formula	functional	R(La-C_LG) in the reactant, LG = leaving group [Å]	cumulative Wiberg-Mayer bond order of the leaving ligand to the remaining fragment	relaxed stretching force constant of the bond being broken [N/m]	atoms-in-molecules (AIM) charge on the leaving ligand in the reactant [e]	electronic dissociation energy to unrelaxed fragments [kJ mol⁻¹]
the gas-phase reaction LaCp2(tBu) → LaCp2 + tBu	PBE0-D3(BJ)	2.483	0.72	125	-0.56	258
the gas-phase reaction La(iPr)3 → La(iPr)2 + iPr	PBE0-D3(BJ)	2.461	0.75	128	-0.59	282
gas-phase reaction LaCl3(CO) → LaCl3 + CO	PBE0-D3(BJ)	2.813	0.36	33	0.03	50
gas-phase reaction La(tBu)3 → La(tBu)2 + tBu	PBE0-D3(BJ)	2.463	0.72	126	-0.59	263
gas-phase reaction LaEt3 → LaEt2 + Et	PBE0-D3(BJ)	2.468	0.80	122	-0.60	302
gas-phase reaction LaCp2(nPr) → LaCp2 + nPr	PBE0-D3(BJ)	2.491	0.75	115	-0.58	294